DFT results

At the HSE06 on r²SCAN geometries level, GaP (F-43m) with Cd on 3.12% of the Ga sites (7.7×10²⁰ cm⁻³) (periodic array of neutral dopants, at the undoped r2SCAN lattice, no spin-orbit coupling) (remark: not checked against measurements) shows a penetration of the Fermi level into the valence band of 0.204 eV and a height of the conduction-band minimum (CBM) above the Fermi energy of 2.380 eV.